Computed values

## AlBeIr2 [Fm-3m, No. 225]
RPA on RPBE's orbitals, for r2SCAN's lowest face results
γ_RPA: 2.90 J/m^2

## Cd4HgTe5 [R3m, No. 160], Ni interstitial defect (Ni_i)
r2SCAN+rVV10 results
binding energy (BE) of one additional Ni atom: -1.35 eV
lattice volume expansion due to a single nickel interstitial: -2.6 Å³
change in total magnetization of the cell upon insertion of one Ni atom: 0.00 μB

## AgGaTe3Zn [C2221, No. 20]
hybrid DFT (HSE06) results
calculated band gap: 1.4 eV

## chalcopyrite-type zinc tin antimonide, (102) surface
r2SCAN+rVV10 results
surface energy: 0.7 J/m^2

## KP3Si2 [C2/c, No. 15], Be at the Si position (BeSi)
r2SCAN, against HSE06's band edges results
acceptor level position above E_v: 1.12 eV
depth of the defect's deepest level from the nearer band edge: 0.56 eV

## Y4CuTe3 [Cmmm], (201) surface
r2SCAN+rVV10 results
surface energy: 0.7 J/m^2

## AgGa3N20O56 [P1, No. 1], (101) surface
r2SCAN+rVV10 results
remark: perhaps lowered by a distortion
surface energy: 0.2 J/m^2

## Ga2MoO6 [P42/mnm, No. 136], (110) surface
r2SCAN+rVV10 results
remark: on (110), with the saddle 1.31 eV below the gas
H2O dissociation barrier starting from the gas-phase molecule at the DFT level used: 0.00 eV

## MgCdSeS [Pna21], (120) surface
DFT (r2SCAN) results
surface energy: 0.5 J/m^2

## stannite Cu2HgGeTe4 [I-42m]
r2SCAN+rVV10, with faces that a learned potential relaxed and DFT didn't results
E_form of a 5 nm particle from MLFF-relaxed slabs not re-relaxed in DFT: -0.018 eV atom⁻¹

## NaO3RbTi [C2/c, No. 15]
DFT (r2SCAN) results
ρ_calc: 3.80 g/cm^3
energy relative to competing phases: -23 meV atom⁻¹
E_coh per atom: 5.17 eV atom⁻¹

## BiHg2La [P4/mmm, No. 123], (111) surface
RPBE results
non-dissociative H2O adsorption energy with the RPBE functional: -0.53 eV

## GeMg2Pt5 [Pbam, No. 55], (201) surface
DFT (r2SCAN) results
WF: 4.8 eV

## Ti3Si [P42/n], no spin
DFT (r2SCAN) results
ρ_calc: 4.39 g/cm^3
E_coh per atom: 5.20 eV atom⁻¹
Fermi-level density of states: 0.983 per eV per atom

## BRh3Sb [P-1, No. 2], (001) surface
RPA, on RPBE's structures results
CO adsorption energy E_ads calculated within the random-phase approximation (RPA): -1.35 eV

## Sr5Sn2Bi [I4/mcm]
DFT (r2SCAN) results
remark: the magnetic order is undecided
total magnetic moment per atom: 0.1 μ_B/atom